First-principles data

compound; case; method; remark; result
[Ru(C4H4O6)(H2O)4]+ in water; "octahedral, doublet, ligand bound by 1 alcohol O and 1 carboxyl O, protonated at alcohol O and carboxyl O; ligand, in any protonation state: L-tartrate"; ωB97M-V/SMD//B3LYP-D4 with no outer waters; -; "orbital energy of the HOMO -9.206 eV; E(LUMO) (may correspond to a diffuse state) -0.660 eV; implicit-solvent free energy of solvation -448.6 kJ mol⁻¹; dipole moment about the center of mass 17.61 D"
Sn(C6H5O7)(H2O)⁻ (aq); "distorted seesaw, singlet, ligand bound by 1 alcohol O and 2 carboxyl O, protonated at carboxyl O; ligand, in any protonation state: citrate"; ωB97M-V/SMD//B3LYP-D4 with no outer waters; -; "orbital energy of the HOMO -9.392 eV; E(LUMO) (may correspond to a diffuse state) 0.714 eV; implicit-solvent free energy of solvation -284.3 kJ mol⁻¹; dipole moment about the center of mass 14.09 D"
aqueous [CrF3(OH)(H2O)2]⁻; octahedral, quartet; ωB97M-V/SMD//B3LYP-D4 with no outer waters; -; "orbital energy of the HOMO -9.323 eV; E(LUMO) (may correspond to a diffuse state) 0.692 eV; implicit-solvent free energy of solvation -420.5 kJ mol⁻¹; dipole moment about the center of mass 14.38 D"
[NbOCl2(OH)3]2- (solvent: water); six-coordinate, distorted octahedral, singlet spin state; ωB97M-V/SMD//B3LYP-D4 with no outer waters; -; "orbital energy of the HOMO -9.361 eV; E(LUMO) (may correspond to a diffuse state) 0.784 eV; implicit-solvent free energy of solvation -777.6 kJ mol⁻¹; dipole moment about the center of mass 2.52 D"
[CrCl4(OH)(H2O)]2- (solvent: water); octahedrally coordinated, quartet spin state; ωB97M-V/SMD//B3LYP-D4 with no outer waters; -; "orbital energy of the HOMO -9.098 eV; E(LUMO) (may correspond to a diffuse state) 0.311 eV; implicit-solvent free energy of solvation -758.5 kJ mol⁻¹; dipole moment about the center of mass 6.64 D"
[Ru(HPO4)(H2O)5]+ in water; "octahedral, doublet, ligand bound by 1 phosphoryl O, protonated at phosphoryl O; ligand, in any protonation state: phosphate"; ωB97M-V/SMD//B3LYP-D4 with no outer waters; -; "orbital energy of the HOMO -9.766 eV; E(LUMO) (may correspond to a diffuse state) -1.149 eV; implicit-solvent free energy of solvation -507.1 kJ mol⁻¹; dipole moment about the center of mass 24.38 D"
aqueous [BaCl(H2O)7]⁺; distorted dodecahedral, singlet; ωB97M-V/SMD//B3LYP-D4 with no outer waters; -; "orbital energy of the HOMO -9.942 eV; E(LUMO) (may correspond to a diffuse state) 0.259 eV; implicit-solvent free energy of solvation -339.7 kJ mol⁻¹; dipole moment about the center of mass 15.62 D"
Cu(NO3)2(H2O)2⁻ (aq); "tetrahedral, singlet, ligand bound by 2 O; ligand, in any protonation state: nitrate"; ωB97M-V/SMD//B3LYP-D4 with no outer waters; -; "orbital energy of the HOMO -8.365 eV; E(LUMO) (may correspond to a diffuse state) 0.667 eV; implicit-solvent free energy of solvation -214.5 kJ mol⁻¹; dipole moment about the center of mass 5.06 D"
aqueous [Ce(HO2)(H2O)7]³⁺; "distorted capped square antiprismatic, singlet, ligand bound by 1 O and 1 OH, protonated at coordinated O; ligand, in any protonation state: peroxide"; ωB97M-V/SMD//B3LYP-D4 with no outer waters; -; "orbital energy of the HOMO -11.145 eV; E(LUMO) (may correspond to a diffuse state) -2.477 eV; implicit-solvent free energy of solvation -1916.8 kJ mol⁻¹; dipole moment about the center of mass 14.76 D"
aqueous [Mn(HO2)(H2O)5]²⁺; "octahedral, quintet, ligand bound by 1 O, protonated at O; ligand, in any protonation state: peroxide"; ωB97M-V/SMD//B3LYP-D4 with no outer waters; spin-contaminated; "orbital energy of the HOMO -10.612 eV; E(LUMO) (may correspond to a diffuse state) -1.880 eV; implicit-solvent free energy of solvation -936.1 kJ mol⁻¹; dipole moment about the center of mass 9.75 D"
aqueous [Ga(C6H4O2)(OH)(H2O)3]; "octahedral, singlet, ligand bound by 2 phenolic O; ligand, in any protonation state: catecholate"; ωB97M-V/SMD//B3LYP-D4 with no outer waters; -; "orbital energy of the HOMO -7.480 eV; E(LUMO) (may correspond to a diffuse state) 0.470 eV; implicit-solvent free energy of solvation -208.5 kJ mol⁻¹; μ 15.82 D"
aqueous-phase [ZrF(OH)(H2O)6]2+; dodecahedral ligand environment, total spin 0; ωB97M-V/SMD//B3LYP-D4 with no outer waters; -; "orbital energy of the HOMO -11.446 eV; E(LUMO) (may correspond to a diffuse state) 0.324 eV; implicit-solvent free energy of solvation -1019.3 kJ mol⁻¹; dipole moment about the center of mass 17.99 D"
[Ti(C4H5O4)(OH)3(H2O)] species in an aqueous medium; "distorted octahedral, singlet, ligand bound by 2 carboxyl O, protonated at carboxyl O; ligand, in any protonation state: succinate"; ωB97M-V/SMD//B3LYP-D4 with no outer waters; -; "orbital energy of the HOMO -11.040 eV; E(LUMO) (may correspond to a diffuse state) 0.456 eV; implicit-solvent free energy of solvation -134.1 kJ mol⁻¹; μ 12.28 D"
aqueous [VO(H2O2)(O2)2]⁻; "roughly pentagonal pyramidal, singlet, ligand bound by 4 O and 1 OH, protonated at O and coordinated O; ligand, in any protonation state: peroxide"; ωB97M-V/SMD//B3LYP-D4 with no outer waters; -; "orbital energy of the HOMO -9.058 eV; E(LUMO) (may correspond to a diffuse state) 0.555 eV; implicit-solvent free energy of solvation -296.4 kJ mol⁻¹; dipole moment about the center of mass 7.82 D"
[Zr(C6H5O7)(OH)(H2O)4] species in an aqueous medium; "square antiprismatic, singlet, ligand bound by 1 alcohol O and 2 carboxyl O, protonated at carboxyl O; ligand, in any protonation state: citrate"; ωB97M-V/SMD//B3LYP-D4 with no outer waters; -; "orbital energy of the HOMO -9.503 eV; E(LUMO) (may correspond to a diffuse state) 0.562 eV; implicit-solvent free energy of solvation -307.7 kJ mol⁻¹; μ 24.60 D"
aqueous [TaF5(H2O)2]; capped octahedral, singlet; ωB97M-V/SMD//B3LYP-D4 with no outer waters; -; "orbital energy of the HOMO -12.648 eV; E(LUMO) (may correspond to a diffuse state) 0.664 eV; implicit-solvent free energy of solvation -151.8 kJ mol⁻¹; μ 13.34 D"
singly charged C9H8NO cation in the aqueous phase; "singlet, protonated at phenolic O and ring N; ligand, in any protonation state: 8-hydroxyquinolinate"; ωB97M-V/SMD//B3LYP-D4 with no outer waters; -; "orbital energy of the HOMO -8.809 eV; E(LUMO) (may correspond to a diffuse state) -0.682 eV; implicit-solvent free energy of solvation -231.5 kJ mol⁻¹; dipole moment about the center of mass 3.48 D"
aqueous-phase [Ru(C5H8NO2)(H2O)4]2+; "octahedral, doublet, ligand bound by 1 amine N and 1 carboxyl O; ligand, in any protonation state: L-prolinate"; ωB97M-V/SMD//B3LYP-D4 with no outer waters; -; "orbital energy of the HOMO -9.936 eV; E(LUMO) (may correspond to a diffuse state) -1.322 eV; implicit-solvent free energy of solvation -990.8 kJ mol⁻¹; dipole moment about the center of mass 21.41 D"
[MoOF4(OH)]2- (solvent: water); doublet state, octahedral geometry; ωB97M-V/SMD//B3LYP-D4 with no outer waters; -; "orbital energy of the HOMO -8.205 eV; E(LUMO) (may correspond to a diffuse state) 0.789 eV; implicit-solvent free energy of solvation -867.5 kJ mol⁻¹; dipole moment about the center of mass 3.52 D"
[Zr(HPO4)(OH)2(H2O)3] species in an aqueous medium; "pentagonal bipyramidal, singlet, ligand bound by 2 phosphoryl O, protonated at phosphoryl O; ligand, in any protonation state: phosphate"; ωB97M-V/SMD//B3LYP-D4 with no outer waters; -; "orbital energy of the HOMO -10.446 eV; E(LUMO) (may correspond to a diffuse state) 0.505 eV; implicit-solvent free energy of solvation -328.6 kJ mol⁻¹; μ 25.73 D"
aqueous [Ge(HO2)2(OH)3]⁻; "trigonal bipyramidal, singlet, ligand bound by 2 O, protonated at O ×2; ligand, in any protonation state: peroxide"; ωB97M-V/SMD//B3LYP-D4 with no outer waters; -; "orbital energy of the HOMO -9.585 eV; E(LUMO) (may correspond to a diffuse state) 0.791 eV; implicit-solvent free energy of solvation -293.2 kJ mol⁻¹; dipole moment about the center of mass 3.66 D"
MoF7⁻ (aq); capped octahedral, singlet; ωB97M-V/SMD//B3LYP-D4 with no outer waters; -; "orbital energy of the HOMO -12.963 eV; E(LUMO) (may correspond to a diffuse state) -2.240 eV; implicit-solvent free energy of solvation -195.4 kJ mol⁻¹; dipole moment about the center of mass 1.62 D"
aqueous-phase [TiCl(H2O)5]2+; doublet state, octahedral geometry; ωB97M-V/SMD//B3LYP-D4 with no outer waters; -; "orbital energy of the HOMO -9.695 eV; E(LUMO) (may correspond to a diffuse state) -0.102 eV; implicit-solvent free energy of solvation -1033.0 kJ mol⁻¹; dipole moment about the center of mass 16.95 D"
aqueous [Cu(H3SiO4)(H2O)]; "linear, singlet, ligand bound by 1 O, protonated at O ×3; ligand, in any protonation state: silicate"; ωB97M-V/SMD//B3LYP-D4 with no outer waters; -; "orbital energy of the HOMO -9.169 eV; E(LUMO) (may correspond to a diffuse state) 0.444 eV; implicit-solvent free energy of solvation -148.1 kJ mol⁻¹; μ 14.31 D"
aqueous [Mn(OH)(H2O)5]²⁺; octahedral, quintet; ωB97M-V/SMD//B3LYP-D4 with no outer waters; -; "orbital energy of the HOMO -11.043 eV; E(LUMO) (may correspond to a diffuse state) -1.536 eV; implicit-solvent free energy of solvation -946.3 kJ mol⁻¹; dipole moment about the center of mass 6.95 D"
[CoF2(H2O)4] species in an aqueous medium; octahedrally coordinated, quartet spin state; ωB97M-V/SMD//B3LYP-D4 with no outer waters; -; "orbital energy of the HOMO -9.206 eV; E(LUMO) (may correspond to a diffuse state) 0.614 eV; implicit-solvent free energy of solvation -172.2 kJ mol⁻¹; μ 6.19 D"
[In(H3SiO4)(OH)(H2O)4]+ in water; "octahedral, singlet, ligand bound by 1 O, protonated at O ×3; ligand, in any protonation state: silicate"; ωB97M-V/SMD//B3LYP-D4 with no outer waters; -; "orbital energy of the HOMO -10.829 eV; E(LUMO) (may correspond to a diffuse state) 0.100 eV; implicit-solvent free energy of solvation -361.8 kJ mol⁻¹; dipole moment about the center of mass 7.94 D"
[Hf(NCS)(OH)3(H2O)2] species in an aqueous medium; "distorted octahedral, singlet, ligand bound by 1 N; ligand, in any protonation state: thiocyanate"; ωB97M-V/SMD//B3LYP-D4 with no outer waters; -; "orbital energy of the HOMO -8.925 eV; E(LUMO) (may correspond to a diffuse state) 0.567 eV; implicit-solvent free energy of solvation -184.6 kJ mol⁻¹; μ 15.27 D"
aqueous [Fe(C2H7NO)(H2O)4]²⁺; "octahedral, quintet, ligand bound by 1 alcohol OH and 1 amine N, protonated at coordinated alcohol O; ligand, in any protonation state: ethanolamine"; ωB97M-V/SMD//B3LYP-D4 with no outer waters; -; "orbital energy of the HOMO -8.815 eV; E(LUMO) (may correspond to a diffuse state) 0.426 eV; implicit-solvent free energy of solvation -852.5 kJ mol⁻¹; dipole moment about the center of mass 2.10 D"
[VOF5]2- (solvent: water); octahedral coordination, spin singlet; ωB97M-V/SMD//B3LYP-D4 with no outer waters; -; "orbital energy of the HOMO -11.093 eV; E(LUMO) (may correspond to a diffuse state) -0.689 eV; implicit-solvent free energy of solvation -871.0 kJ mol⁻¹; dipole moment about the center of mass 3.13 D"
[CrF(H2O)5]+ in water; quintet complex with an octahedral structure; ωB97M-V/SMD//B3LYP-D4 with no outer waters; -; "orbital energy of the HOMO -7.776 eV; E(LUMO) (may correspond to a diffuse state) 0.378 eV; implicit-solvent free energy of solvation -392.4 kJ mol⁻¹; dipole moment about the center of mass 14.43 D"
aqueous-phase [Ru(C3H4N2)(OH)(H2O)4]2+; "octahedral, doublet, ligand bound by 1 ring N, protonated at ring N; ligand, in any protonation state: imidazole"; ωB97M-V/SMD//B3LYP-D4 with no outer waters; -; "orbital energy of the HOMO -9.299 eV; E(LUMO) (may correspond to a diffuse state) -0.718 eV; implicit-solvent free energy of solvation -868.0 kJ mol⁻¹; dipole moment about the center of mass 5.69 D"